Crystal, System, Functional, Remark, Equilibrium trap charge state with the Fermi level at Ev of GaAs [e], Stable charge state at the CBM of GaAs [e]
O vacancy with added H near the Al2O3/As-terminated GaAs(001) interface, "1.8 Å into the amorphous Al2O3 from interface 1, the upper As-terminated (001) face of GaAs against Al2O3", HISS, one site in one model; shallow levels aren't counted, 1, -1